Calculated properties

crystal; symmetry; functional; result
LiSCN; No. 62; r2SCAN+rVV10; heat of formation -0.46 eV/atom
Co2As; No. 38; r2SCAN+DMFT at 600 K with a fixed double counting, paramagnetic; "energy gap from paramagnetic DMFT 0.0 eV; largest instantaneous local magnetic moment along one axis from DMFT 1.51 Bohr magnetons; largest screened local moment along one axis from paramagnetic DMFT 0.64 Bohr magnetons"